Computed values

| Compound | Symmetry | Case | Method | Remark | Result |
|---|---|---|---|---|---|
| NaAlPH | P63mc | at 5 GPa | DFT-r2SCAN | - | calculated electronic band gap 2.55 eV |
| B$_4$Al$_3$NP$_6$ | R3m | - | DFT-r2SCAN | - | density 2.762 g cm⁻³; mean nearest-neighbour distance 1.981 Å; lattice parameter a 3.363 Å; unit cell dimension c 59.66 Å; average distance from the B site to its first coordination shell 1.989 Å |
| LiCu$_2$VSe$_4$ | P$\bar{4}$2m | - | HISS+SOC | - | K$_0$ 21 GPa |
| YTi$_2$ | R$\bar{3}$m | on the lattice of YSc2 | optPBE-vdW | - | electronic DOS in a window of about ±0.2 eV centered on the Fermi energy 1.864 states/eV per atom; avg. Fermi velocity v$_F$ 1.719 10⁵ m/s |
| HfRuIrGa | F-43m | - | DFT (LDA) | without LO-TO splitting | maximum zone-center phonon frequency (no LO-TO splitting) 209 cm-1 |
| Sr$_3$SSe$_2$ | P$\bar{3}$m1 | - | DFT-r2SCAN | - | electron effective mass 0.40 m_e |
| rock-salt InSe | Fm-3m | - | RPA@r2SCAN | - | relative energy vs. the R3m polymorph 113.4 meV atom⁻¹ |
| Bi$_3$Sb$_2$Te | P$\bar{3}$m1 | - | DFT-r2SCAN | without LO-TO splitting | maximum zone-center phonon frequency (no LO-TO splitting) 126 cm-1 |
| NaAlP$_2$S$_6$ | C2 | - | r2SCAN+D3(BJ) | - | formation energy from the elements -0.83 eV per atom |
| Ba$_2$GaNbO$_6$ | Fm$\bar{3}$m | +3% biaxial strain in the (111) plane | DFT-PBEsol | - | ε(0) 51.1 |
| RaSrSeTe | R3m | - | DFT-r2SCAN | - | direction-averaged optical dielectric constant 5.019; polarization-averaged long-wavelength refractive index 2.240; refractive index difference n$_e$ − n$_o$ 0.010 |
| La$_2$Rh$_2$AlSi | P4mm | - | PET-OMat-S (machine-learned potential) | - | c$_{44}$ 14.94 GPa; Voigt-Reuss-Hill Poisson ratio ν$_{VRH}$ 0.306; longitudinal acoustic velocity (polycrystalline average) 3.799 km/s; transverse sound velocity v$_t$ of the polycrystalline aggregate 2.010 km/s; Debye temperature Θ$_D$ from the average sound velocity 238.3 K |